HfPtPd2(100) surface (space group I4/mmm) (t_film = 9.9 Å) was studied in r2SCAN+D3(BJ), where its E_surf equals 2.57 J/m².